According to r2SCAN+rVV10, substitutional Mn on the In site in InAs (doped with 12.5% manganese) has a calculated energy of the lowest unoccupied state relative to the highest occupied state of 0.000 eV. At the DFT-HSE06 level, substitutional P on the O site (3-fold site) in fergusonite GdNbO4 (1 out of 16) shows a calculated energy of the lowest unoccupied state relative to the highest occupied state of 1.407 eV and a maximum spin magnetic moment on a single atom of 6.879 μB. According to DFT-HSE06, O substituting for C (site 1 of 5) in SiC (P3m1) (1 in 35) (remark: doubtful) has a calculated energy of the lowest unoccupied state relative to the highest occupied state of 0.571 eV. According to DFT-r2SCAN, Nb substituting for Ta in TaP (I41md) (10% Nb) has a calculated energy of the lowest unoccupied state relative to the highest occupied state of 0.000 eV. According to DFT (LDA), a neutral missing In atom (site 2 of 3) in tetragonal In6P2As3Sb (P-4m2) (24 atoms/cell) has a calculated energy of the lowest unoccupied state relative to the highest occupied state of 0.000 eV. At the DFT-HSE06 level, a neutral missing Si atom (site 6 of 9) in triclinic ordered Sn0.3125Ge0.125Si0.5625 (P1) (32 atoms/cell) shows a calculated energy of the lowest unoccupied state relative to the highest occupied state of 0.000 eV. At the DFT-r2SCAN level, Ge substituting for N (site 5 of 7) in In6AlN7 (R3m) (14.3% Ge) shows a calculated energy of the lowest unoccupied state relative to the highest occupied state of 0.000 eV. At the MS1 level, a neutral Ga vacancy (next to 4 P) in Ga5AlN3P3 (Cm) (36-atom cell) shows a calculated energy of the lowest unoccupied state relative to the highest occupied state of 0.000 eV. At the r2SCAN+rVV10 level, trigonal Sb3Te2S (P-3m1) shows a calculated energy of the lowest unoccupied state relative to the highest occupied state of 0.000 eV. According to DFT-PBEsol, Si substituting for P (site 3 of 4) in In5Ga3P4As4 (R3m) (1 in 12) (remark: doubtful: it relaxed to a cell whose proportions differ from the given one's by over 8%) has a calculated energy of the lowest unoccupied state relative to the highest occupied state of 0.000 eV. At the DFT (LDA) level, substitutional Mg on the Li site in triclinic LiCl2 (P-1) (1 out of 8) shows a calculated energy of the lowest unoccupied state relative to the highest occupied state of 0.589 eV. At the DFT-HSE06 level, triclinic CuPtF6 (P-1) shows a calculated energy of the lowest unoccupied state relative to the highest occupied state of 3.493 eV and a maximum spin magnetic moment on a single atom of 0.857 μB. According to LC-ωPBE, substitutional Cu on the Hg site in monoclinic ordered Cd0.25Hg0.25Zn0.5Se (Pm) (1 out of 4) has a calculated energy of the lowest unoccupied state relative to the highest occupied state of 4.684 eV, a net spin magnetic moment per cell of 1 μB and a maximum spin magnetic moment on a single atom of 0.436 μB. According to DD-r2SCANH, substitutional Ag on the Mg site in CaTi2O4-type MgAl2O4 (1 out of 10) has a calculated energy of the lowest unoccupied state relative to the highest occupied state of 4.398 eV, a net spin magnetic moment per cell of 1 μB and a maximum spin magnetic moment on a single atom of 0.546 μB. According to r2SCAN+D3(BJ), a neutral Sr vacancy (site 3 of 3) in Sr3Ga3N5 (P-1) (44-atom cell) has a calculated energy of the lowest unoccupied state relative to the highest occupied state of 0.185 eV. According to BEEF-vdW, BaCoF6 (R-3m) has a calculated energy of the lowest unoccupied state relative to the highest occupied state of 0.000 eV. According to HSE06+D3(BJ), Cu substituting for Zn in Mg2SnZnO4 (Pmm2) (1 in 4) has a calculated energy of the lowest unoccupied state relative to the highest occupied state of 0.679 eV, a net spin magnetic moment per cell of 1 μB and a maximum spin magnetic moment on a single atom of 0.689 μB. At the DFT (LDA) level, monoclinic InGa6As6Sb (Cm) shows a calculated energy of the lowest unoccupied state relative to the highest occupied state of 0.000 eV. At the DFT-PBEsol level, substitutional Cd on the Ga site in orthorhombic AgGaSeTe (I212121) (1 out of 8) shows a calculated energy of the lowest unoccupied state relative to the highest occupied state of 0.000 eV. At the LC-ωPBE level, a neutral missing Al atom (site 2 of 2) in orthorhombic ordered Sc0.4In0.2Al0.4N (Imm2) (50 atoms/cell) shows a calculated energy of the lowest unoccupied state relative to the highest occupied state of 4.277 eV, a net spin magnetic moment per cell of 3 μB and a maximum spin magnetic moment on a single atom of 0.657 μB. According to DFT-HSE06, a neutral Sb interstitial in Ga5AlAs2Sb4 (Pm) (24-atom cell) has a calculated energy of the lowest unoccupied state relative to the highest occupied state of 0.000 eV. At the TM level, the neutral Hf self-interstitial in trigonal ordered HfSnS2.5Se1.5 (P3m1) (48 atoms/cell) shows a calculated energy of the lowest unoccupied state relative to the highest occupied state of 0.000 eV. At the WC level, neutral Cu at an interstitial site in trigonal Ba3NiSb2O9 (P-3m1) (30 atoms/cell) (remark: doubtful: the moment doesn't fit the electron count, so bands are partly filled on this k-mesh) shows a calculated energy of the lowest unoccupied state relative to the highest occupied state of 0.000 eV. At the DFT (LDA) level, substitutional Cd on the Ga site (site 1 of 7) in monoclinic Ga7P3Sb4 (Cm) (1 out of 21) shows a calculated energy of the lowest unoccupied state relative to the highest occupied state of 0.000 eV. At the DFT-HSE06 level, a neutral missing Cl atom in orthorhombic Rb2PdF2Cl2 (Pmm2) (28 atoms/cell) shows a calculated energy of the lowest unoccupied state relative to the highest occupied state of 2.531 eV, a net spin magnetic moment per cell of 1 μB and a maximum spin magnetic moment on a single atom of 0.687 μB. At the DFT-PBEsol level, Al substituting for Zn (site 1 of 2) in CdHg3Zn2S6 (P3m1) (25% Al) shows a calculated energy of the lowest unoccupied state relative to the highest occupied state of 0.000 eV. At the DFT-HSE06 level, substitutional Bi on the Te site (site 3 of 3) in triclinic BaAg2SiSTe3 (P1) (doped with 8.33% bismuth) shows a calculated energy of the lowest unoccupied state relative to the highest occupied state of 0.497 eV, a net spin magnetic moment per cell of 1 μB and a maximum spin magnetic moment on a single atom of 0.288 μB. At the DFT-PBEsol level, a neutral missing Zn atom (site 6 of 6) in rhombohedral MgZn6Te7 (R3m) (42 atoms/cell) shows a calculated energy of the lowest unoccupied state relative to the highest occupied state of 0.000 eV. At the DFT-HSE06 level, Fr4IrO4 (C2/m) (remark: not the ground state) shows a calculated energy of the lowest unoccupied state relative to the highest occupied state of 2.023 eV and a maximum spin magnetic moment on a single atom of 1.431 μB. According to SCAN0, substitutional Nb on the Mo site in monoclinic Rb2MoO2S2 (C2/c) (1 out of 4) has a calculated energy of the lowest unoccupied state relative to the highest occupied state of 2.505 eV, a net spin magnetic moment per cell of 1 μB and a maximum spin magnetic moment on a single atom of 0.334 μB. According to DFT-HSE06, substitutional Cl on the Se site (site 1 of 2) in rhombohedral NaRhSe2 (R3m) (doped with 25% chlorine) has a calculated energy of the lowest unoccupied state relative to the highest occupied state of 0.000 eV, a net spin magnetic moment per cell of 1 μB and a maximum spin magnetic moment on a single atom of 0.870 μB. At the SOGGA level, a neutral Ga interstitial in In5GaP3As3 (Pm) (24-atom cell) shows a calculated energy of the lowest unoccupied state relative to the highest occupied state of 0.000 eV.